Simulation summary

| compound | space group | method | calculated band gap with spin-orbit coupling [eV] |
|---|---|---|---|
| MgGa2Al4SiN8 | Pm | HSE | 4.39 |